60 nm of Ge with 1×10²⁰ cm⁻³ As on 1×10¹⁶ cm⁻³ Ga, after 0.3 s at 750 °C | VASP (LDA) | active surface dopant concentration N_s 4.57 10¹⁹ cm⁻³